Computed values

| formula | symmetry | system | theory | remark | axial ⁹¹Zr hyperfine coupling b (A∥ = a + 2b) [MHz] |
|---|---|---|---|---|---|
| monoclinic O2Zr | - | (N_{O} + N_{O}) complex, charge +1, spin 1/2, on the O site with 3 Zr at a mean 2.09 Å and the O site with 3 Zr at a mean 2.09 Å, about C1 symmetry, nucleus: Zr with 5 O at 2.10 to 2.19 Å and 2 N at 2.11 to 2.21 Å, 2.11 Å from the atom with the most spin | r2SCAN on HSE06 geometries | the isotropic part lacks core polarization; in a test radical the isotropic part was over 25% off the all-electron value | -1.58 |
| HfO4Zr | Pc, #7 | (Al_{Zr} + W_{Hf}) complex, polar orthorhombic phase, Hf and Zr in alternate (001) planes, charge +2, spin 1/2, about C1 symmetry, nucleus: Zr with 7 O at 2.05 to 2.53 Å, 2.53 Å from the atom with the most spin | PBEsol on HSE06 geometries | the isotropic part lacks core polarization | -0.75 |
| HfO2 | Pca21, #29 | (La_{Hf} + Zr_{Hf}) complex, charge 0, spin 1/2, about C1 symmetry, nucleus: Zr with 7 O at 1.98 to 2.31 Å, part of the defect, 3.69 Å from the atom with the most spin | r2SCAN on HSE06 geometries | a lower, rearranged state exists; the electron may be partly the host's own; the isotropic part lacks core polarization; in a test radical the isotropic part was over 25% off the all-electron value | -0.07 |
| zircon (O4SiZr) | - | (N_{O} + Y_{Zr}) complex, charge 0, spin 1, about Cs symmetry, nucleus: Zr with 7 O at 2.06 to 2.30 Å and 1 N at 2.26 Å, 2.26 Å from the atom with the most spin | PBEsol on HSE06 geometries | the isotropic part lacks core polarization | 0.34 |